Simulation summary

Rh2Fe2Ba2SbAs3 [C2] / DFT-HSE06 / calculated electronic band gap: 0.00 eV
BeHg4S5 [I-4] / PET-OMAD-S+D3(BJ) (machine-learned potential) / formation energy from the elements: -0.41 eV atom⁻¹
AlCd2LiSe4 [I-4], at p = 8 GPa / DFT-HSE06 / calculated electronic band gap: 3.09 eV
Al2InAs3 [I-4m2] / DFT-r2SCAN / θD from elastic constants: 337.1 K
FrBe2BO3F2 [R32] / DFT-r2SCAN / lowest q = 0 optical phonon frequency ν_opt (minus sign if imaginary): 62.86 cm^-1 / average electronic part of the relative permittivity: 2.309 / mean long-wavelength refractive index: 1.520 / birefringence Δn (ne − no): -0.056
TlCs2Cl3 [Immm], +1.5% biaxial strain parallel to (001), zero out-of-plane strain / DFT-HSE06 / calculated lowest direct band-gap energy E_dir: 5.144 eV / total energy per atom referenced to zero strain: 1.773 meV per atom / ⟨σ∥⟩ (tension positive): 0.451 GPa
Al3BP4 [P-4m2] / DFT-r2SCAN / formation energy from the elements: -0.49 eV atom⁻¹
AsF4 [P1] / DD-r2SCANH+SOC / calculated electronic band gap: 8.93 eV
CdGeN2 [I-42d], biaxially strained by +1.6% in the (001) plane / DFT-r2SCAN / V/N: 13.2 Å³/atom
Al3Cd3Sb3S2O [Cm] / MACE-MPA-0 (machine-learned potential) / formation energy from the elements: -0.57 eV atom⁻¹
Ni2Nb [Immm], biaxially strained by +1.2% in the (001) plane / DFT-PBEsol (remark: without LO-TO splitting) / maximum zone-center phonon frequency (no LO-TO splitting): 241 cm^-1
AuPbSb [F-43m] / rSCAN / density of states N(E) averaged over approximately EF ± 0.2 eV: 0.259 states/eV per atom / mean carrier speed at the Fermi energy: 6.771 10⁵ m/s